transition-state theory on r2SCAN+rVV10 gives the reaction Mo(NMe2)4 → Mo(NMe2)3* + NMe2* (Mo(NMe2)4 = tetrakis(dimethylamido)molybdenum) at a full inhibitor layer of aniline (bound by aniline → C6H6N* + ½ H2; 2.7 per nm²), less one molecule per cell, on bare W(110) (1.48 nm² cell, gas at 10 Pa) (remark: not checked against measurements; a higher saddle may lie on the way; its electronic state is in doubt; the product can fall back, so it assumes a further step that takes 1 s; with estimated vibrations) a log10 of the site-normalized net reaction rate in s⁻¹ at 150 °C, with competing channels neglected of -9.0, a log10 of the site-normalized net reaction rate in s⁻¹ at 250 °C, with competing channels neglected of -10.7 and a log10 of the site-normalized net reaction rate in s⁻¹ at 350 °C, with competing channels neglected of -11.8.

transition-state theory on r2SCAN+rVV10 gives the reaction O-H* + MoO2Cl2 → O-MoO2Cl* + HCl at a full inhibitor layer of phenol (bound by phenol + OH* → C6H5O* + H2O; 4.1 per nm²), less one molecule per cell, on a-SiO2 (4.1 OH/nm²) (surface cell area 1.45 nm², p = 10 Pa) (remark: not checked against measurements; one patch of a glass that a learned potential made; the slab has a lower form; with estimated vibrations) an Arrhenius activation energy for reaction from the adsorbed state (400 °C) of 1.41 eV, a log10 of the frequency factor for reaction of the adsorbed molecule in s⁻¹ at 400 °C of 11.7, a log10 of the surface reaction rate constant relative to the adsorbed state, k in s⁻¹, T = 400 °C of 1.1, a base-10 logarithm of the reverse rate coefficient in s⁻¹ at 400 °C of 11.7 and a log10 γ (γ = reaction probability per collision) at 400 °C of -12.0.